Calculated properties

tetragonal AlBa₂Cu₃Ge₄ in P-4m2, no. 115 | r²SCAN | germanium 4s occupation number per atom: 1.6 | occupied Ge 4s band centre relative to E_F: -8.24 eV | germanium 4p occupation number per atom: 3.4 | occupied Ge 4p band centre relative to E_F: -2.60 eV
trigonal CaLaMg₂Sn₂ in P-3m1, no. 164 | r²SCAN | lanthanum 5d occupation number per atom: 2.4 | occupied La 5d band centre relative to E_F: -1.95 eV | lanthanum 4f occupation number per atom: 0.1 | occupied La 4f band centre relative to E_F: -1.58 eV | tin 5s occupation number per atom: 1.6 | occupied Sn 5s band centre relative to E_F: -7.80 eV
rhombohedral CaLa₂O₆Pb in R3, no. 146 | r²SCAN | lanthanum 4f occupation number per atom: 0.2 | La 4f-band center vs. VBM (occupied states): -1.05 eV | oxygen 2p occupation number per atom: 4.9 | O 2p-band center vs. VBM (occupied states): -1.28 eV
trigonal C₄H₈CdF₄MoN₂O₄ in P3₂21, no. 154 | r²SCAN+rVV10 | fluorine 2p occupation number per atom: 5.6 | F 2p-band center vs. VBM (occupied states): -3.34 eV
orthorhombic NO₂SiY in Cmcm, no. 63 | r²SCAN | nitrogen 2p occupation number per atom: 4.5 | N 2p-band center vs. VBM (occupied states): -2.13 eV
orthorhombic Ag₁₃Zn₃ in Amm2, no. 38 | r²SCAN | silver 4d occupation number per atom: 9.9 | occupied Ag 4d band centre relative to E_F: -4.93 eV | zinc 3d occupation number per atom: 10 | occupied Zn 3d band centre relative to E_F: -7.69 eV
monoclinic AuSnTe₃Y in P2₁/m, no. 11 | r²SCAN+rVV10 | tellurium 5s occupation number per atom: 1.8 | Te 5s-band center vs. VBM (occupied states): -11.25 eV | tellurium 5p occupation number per atom: 4.5 | Te 5p-band center vs. VBM (occupied states): -2.61 eV
monoclinic Cl₃ITh in C2/m, no. 12 | r²SCAN+rVV10 | thorium 6d occupation number per atom: 2.1 | thorium 5f occupation number per atom: 0.6 | Th 5f-band center vs. VBM (occupied states): -1.77 eV | iodine 5p occupation number per atom: 5.2 | I 5p-band center vs. VBM (occupied states): -1.14 eV | chlorine 3p occupation number per atom: 5.3
orthorhombic CoNi₆Pt₅ in Immm, no. 71 | r²SCAN | cobalt 3d occupation number per atom: 7.6 | occupied Co 3d band centre relative to E_F: -2.78 eV | nickel 3d occupation number per atom: 8.7 | occupied Ni 3d band centre relative to E_F: -2.12 eV | platinum 5d occupation number per atom: 9.0 | occupied Pt 5d band centre relative to E_F: -3.79 eV
tetragonal AlCd₃Sc₄ in P4/mmm, no. 123 | r²SCAN | scandium 3d occupation number per atom: 2.0 | occupied Sc 3d band centre relative to E_F: -1.52 eV | cadmium 4d occupation number per atom: 9.9 | occupied Cd 4d band centre relative to E_F: -9.04 eV | aluminum 3p occupation number per atom: 2.7 | occupied Al 3p band centre relative to E_F: -2.49 eV
C16H28O2S2Si4 in P-1 | r²SCAN+rVV10 | hydrogen 1s occupation number per atom: 0.7 | H 1s-band center vs. VBM (occupied states): -4.93 eV | silicon 3p occupation number per atom: 1.5 | Si 3p-band center vs. VBM (occupied states): -4.07 eV | carbon 2p occupation number per atom: 3.3 | C 2p-band center vs. VBM (occupied states): -3.64 eV
V5Fe6Zn in Immm | r²SCAN | vanadium 3d occupation number per atom: 4.0 | occupied V 3d band centre relative to E_F: -2.42 eV | iron 3d occupation number per atom: 6.7 | occupied Fe 3d band centre relative to E_F: -3.09 eV | zinc 3d occupation number per atom: 9.9 | occupied Zn 3d band centre relative to E_F: -7.47 eV
tetragonal NiPdPtTa in I-4m2, no. 119 | r²SCAN | tantalum 5d occupation number per atom: 3.9 | occupied Ta 5d band centre relative to E_F: -3.43 eV | nickel 3d occupation number per atom: 8.9 | occupied Ni 3d band centre relative to E_F: -1.65 eV | palladium 4d occupation number per atom: 9.2 | occupied Pd 4d band centre relative to E_F: -3.98 eV
tetragonal LaMg₁₂ in I4/mmm, no. 139 | r²SCAN | lanthanum 5d occupation number per atom: 3.2 | occupied La 5d band centre relative to E_F: -1.20 eV | lanthanum 4f occupation number per atom: 0.1 | occupied La 4f band centre relative to E_F: -0.89 eV
Ca4NiGa3 in Pmm2 | r²SCAN | nickel 3d occupation number per atom: 9.1 | occupied Ni 3d band centre relative to E_F: -1.57 eV | gallium 4s occupation number per atom: 1.5 | occupied Ga 4s band centre relative to E_F: -6.04 eV | gallium 4p occupation number per atom: 2.9 | occupied Ga 4p band centre relative to E_F: -1.69 eV
rhombohedral LaScTe₂ in R3m, no. 160 | r²SCAN+rVV10 | tellurium 5s occupation number per atom: 1.6 | occupied Te 5s band centre relative to E_F: -12.42 eV | tellurium 5p occupation number per atom: 4.5 | occupied Te 5p band centre relative to E_F: -4.14 eV
tetragonal Ni₂RhZr in P4/mmm, no. 123 | r²SCAN | zirconium 4d occupation number per atom: 3.1 | occupied Zr 4d band centre relative to E_F: -3.06 eV | nickel 3d occupation number per atom: 8.8 | occupied Ni 3d band centre relative to E_F: -1.91 eV | rhodium 4d occupation number per atom: 8.4 | occupied Rh 4d band centre relative to E_F: -2.85 eV
tetragonal CuPtSb₂Sr in P4/nmm, no. 129 | r²SCAN | antimony 5p occupation number per atom: 3.9 | occupied Sb 5p band centre relative to E_F: -3.51 eV
tetragonal La₂Pd₄Si₃Zn in P-4m2, no. 115 | r²SCAN | lanthanum 5d occupation number per atom: 2.2 | occupied La 5d band centre relative to E_F: -2.57 eV | lanthanum 4f occupation number per atom: 0.2 | occupied La 4f band centre relative to E_F: -2.07 eV | palladium 4d occupation number per atom: 9.2 | occupied Pd 4d band centre relative to E_F: -3.77 eV
trigonal F₆HgScTl in P312, no. 149 | r²SCAN | thallium 6s occupation number per atom: 1.9 | Tl 6s-band center vs. VBM (occupied states): -1.43 eV | thallium 6p occupation number per atom: 0.3 | Tl 6p-band center vs. VBM (occupied states): -2.94 eV | mercury 5d occupation number per atom: 9.9 | Hg 5d-band center vs. VBM (occupied states): -4.23 eV
triclinic C₁₂H₁₂BIN₈Pb in P-1, no. 2 | r²SCAN+rVV10 | lead 6s occupation number per atom: 1.9 | Pb 6s-band center vs. VBM (occupied states): -5.99 eV | lead 6p occupation number per atom: 1.3 | Pb 6p-band center vs. VBM (occupied states): -2.95 eV | boron 2p occupation number per atom: 1.5 | B 2p-band center vs. VBM (occupied states): -7.29 eV
cubic AgIrMg₂ in Fm-3m, no. 225 | r²SCAN | iridium 5d occupation number per atom: 8.8 | occupied Ir 5d band centre relative to E_F: -2.00 eV | silver 4d occupation number per atom: 9.9 | occupied Ag 4d band centre relative to E_F: -5.44 eV
orthorhombic BNiPd₂ in Pmma, no. 51 | r²SCAN | nickel 3d occupation number per atom: 8.8 | occupied Ni 3d band centre relative to E_F: -2.17 eV | palladium 4d occupation number per atom: 9.2 | occupied Pd 4d band centre relative to E_F: -2.95 eV | boron 2p occupation number per atom: 2.5 | occupied B 2p band centre relative to E_F: -4.87 eV
triclinic C₂₄H₁₆Cl₄I₂N₄O₄Ru₂ in P-1, no. 2 | r²SCAN+rVV10 | nitrogen 2p occupation number per atom: 3.4 | N 2p-band center vs. VBM (occupied states): -5.18 eV | hydrogen 1s occupation number per atom: 0.7 | H 1s-band center vs. VBM (occupied states): -6.22 eV | ruthenium 4d occupation number per atom: 6.8 | Ru 4d-band center vs. VBM (occupied states): -2.54 eV
orthorhombic Ca₂PdPtSn₄ in Amm2, no. 38 | r²SCAN | tin 5p occupation number per atom: 3.0 | occupied Sn 5p band centre relative to E_F: -3.21 eV
CaLaMgAl2Si3O12(OH) in P21/m | r²SCAN | lanthanum 5d occupation number per atom: 1.1 | La 5d-band center vs. VBM (occupied states): -2.75 eV | lanthanum 4f occupation number per atom: 0.2 | La 4f-band center vs. VBM (occupied states): -1.78 eV | aluminum 3p occupation number per atom: 0.7 | Al 3p-band center vs. VBM (occupied states): -4.14 eV
monoclinic GeRhV₂ in P2₁/m, no. 11 | r²SCAN | vanadium 3d occupation number per atom: 3.9 | occupied V 3d band centre relative to E_F: -1.82 eV | rhodium 4d occupation number per atom: 8.3 | occupied Rh 4d band centre relative to E_F: -3.33 eV | germanium 4s occupation number per atom: 1.4 | occupied Ge 4s band centre relative to E_F: -9.90 eV
BaYGe4N7 in P63mc | r²SCAN | barium 5p occupation number per atom: 6.0 | Ba 5p-band center vs. VBM (occupied states): -11.62 eV | yttrium 4d occupation number per atom: 1.3 | Y 4d-band center vs. VBM (occupied states): -2.68 eV | germanium 4s occupation number per atom: 0.9 | Ge 4s-band center vs. VBM (occupied states): -9.81 eV
orthorhombic As₃Sc₂Y in Immm, no. 71 | r²SCAN | yttrium 4d occupation number per atom: 2.0 | scandium 3d occupation number per atom: 1.7 | arsenic 4s occupation number per atom: 1.6 | occupied As 4s band centre relative to E_F: -10.56 eV | arsenic 4p occupation number per atom: 4.0 | occupied As 4p band centre relative to E_F: -2.49 eV
monoclinic BiPb₂Se₆Tl₃ in C2/m, no. 12 | r²SCAN+rVV10 | thallium 6s occupation number per atom: 1.7 | occupied Tl 6s band centre relative to E_F: -4.73 eV | thallium 6p occupation number per atom: 1.2 | lead 6s occupation number per atom: 1.9 | occupied Pb 6s band centre relative to E_F: -7.32 eV | lead 6p occupation number per atom: 1.7
orthorhombic AgBaCa₂ in Immm, no. 71 | r²SCAN | barium 5p occupation number per atom: 6.0 | occupied Ba 5p band centre relative to E_F: -14.43 eV | silver 4d occupation number per atom: 9.9 | occupied Ag 4d band centre relative to E_F: -4.90 eV
Ba3Zn5Sc2O11 in F-43m | r²SCAN | barium 5p occupation number per atom: 5.9 | Ba 5p-band center vs. VBM (occupied states): -11.31 eV | zinc 3d occupation number per atom: 9.9 | Zn 3d-band center vs. VBM (occupied states): -4.65 eV | scandium 3d occupation number per atom: 1.2 | Sc 3d-band center vs. VBM (occupied states): -2.26 eV